DFT results

formula & space group & case & functional & result \\
\hline
orthorhombic Au$_{3}$Ag & Pmm2 & under an applied pressure of 4.5 GPa & DFT (PBEsol) & DOS near E$_{F}$ (about ±0.2 eV) 0.329 states/eV per atom; Fermi-surface average of v$_{F}$ 10.01 10⁵ m/s \\
monoclinic Mg$_{6}$Hf$_{2}$ZrIn$_{3}$ & C2/m & - & SevenNet-0 (machine-learned potential) & polycrystalline shear wave velocity 1.750 km s⁻¹; Θ$_{D}$ (elastic) 211.3 K \\
rhombohedral BaTiO3 & R3m & +1.5% uniaxial strain along [11-20], other dimensions held & DFT (r2SCAN) & E$_{strain}$ 1.980 meV/atom; uniaxial stress (tension positive) 3.685 GPa \\
rhombohedral RbCd$_{4}$P$_{2}$As & R$\bar{3}$m & +1% equibiaxial strain in (0001) & hybrid DFT (HSE06) & calculated direct gap E$_{g}$,dir 0.500 eV \\
monoclinic Au$_{6}$Sb$_{3}$TeSe$_{2}$ & Cm & - & DFT (PBEsol) & average nearest-neighbor distance around Te (CN = 3) 2.728 Å; average nearest-neighbor distance around Se (CN = 3) 2.675 Å \\
tetragonal LiCu$_{2}$AsS$_{4}$ & I$\bar{4}$2m & - & SevenNet-0 (machine-learned potential) & bulk modulus B 48 GPa \\
KRuF6 & R-3 & - & TASK & maximum site-projected spin moment 2.280 μ_B \\
tetragonal BaRuAs & P4/nmm & -2% equibiaxial strain in (001) & LDA+SOC & DOS near E$_{F}$ (about ±0.2 eV) 0.706 states/eV per atom \\
rhombohedral BiInF$_{6}$ & R$\bar{3}$ & - & DFT (PBEsol) & Hill-averaged shear modulus G$_{H}$ 12.69 GPa; Young's modulus (Voigt–Reuss–Hill average) 24.94 GPa; elastic tensor component C$_{11}$ 22.78 GPa; elastic tensor component C$_{12}$ -10.74 GPa; elastic tensor component C$_{13}$ 8.33 GPa \\
Mg4ZrSnO8 & P2/m & - & DFT (LDA) & mean clamped-ion dielectric constant 3.654; zero-frequency electronic refractive index (directional average) 1.911 \\
monoclinic ZrTe$_{2}$S$_{6}$ & C2/m & -1% equibiaxial strain in (001) & PET-OMat-S+D3(BJ) (machine-learned potential) & atomic volume 23.3 A^3/atom \\
GaAlP2 & P-4m2 & - & DFT (r2SCAN) & enthalpy of formation -0.63 eV per atom \\